Calculated properties

crystal	space group	functional	result
Rb₂IrCl₄F₂	C2/m	r2SCAN+rVV10	nearest-neighbour bond length d(Ir–F) 1.94 Å; nearest-neighbour bond length d(Ir–Cl) 2.33 Å; nearest-neighbour bond length d(Rb–F) 2.87 Å
C3H5ClN2O	P21/c	r2SCAN+rVV10	density of states effective mass for electrons 2.3 m0; NC (300 K) 8.8e+19 per cm³; energy separation between the two lowest conduction bands 0.07 eV; effective mass of holes 4.7 m0; mdh* 7.0 m0; effective valence band density of states (300 K) 4.7e+20 per cm³
Ti5Pd6Sn	Immm	r²SCAN	DOS(EF) (with SOC) 0.72 per eV per atom
La₁₂Fe₃In₂	I4/mmm	r²SCAN	shortest Fe–Fe distance 2.43 Å; nearest-neighbour bond length d(La–Fe) 3.00 Å; nearest-neighbour bond length d(La–In) 3.32 Å
LiPaMoO4	C2/m	HSE	calculated energy gap 1.54 eV
PdAuF₅	P1̄	GW (G₀W₀@r2SCAN)	calculated lowest direct bandgap 1.77 eV; VBM quasiparticle weight Z 0.63; quasiparticle weight at the conduction band minimum 0.65
Ag₂HfS₃	C2/m	HSE	calculated energy gap 2.06 eV
Sr2Y2Ge2O	I4/mmm	r²SCAN	number of 2p electrons per oxygen atom in filled states 5.0; occupied O 2p band center relative to the Fermi level -5.61 eV
BaCeAlS₄	P2₁/m	r2SCAN+rVV10	abs(CQ) for Al 2.16 MHz; highest zero-field quadrupole resonance frequency of the Al nuclei 0.612 MHz
SrMg₄In₄	P4₂/nmc	r²SCAN	electronic DOS at the Fermi energy 0.34 per eV per atom
Ba₃IrN₃	P6₃/m	r²SCAN	largest spin magnetic moment in an atom-centered sphere 0.18 μB
Ba2GdPaO6	C2/m	r²SCAN	number of 5p electrons per barium atom in filled states 5.9; VBM-referenced center of mass of the occupied Ba 5p partial DOS -11.07 eV; number of 5d electrons per gadolinium atom in filled states 1.3; VBM-referenced center of mass of the occupied Gd 5d partial DOS -2.37 eV; number of 4f electrons per gadolinium atom in filled states 7.1; VBM-referenced center of mass of the occupied Gd 4f partial DOS -2.09 eV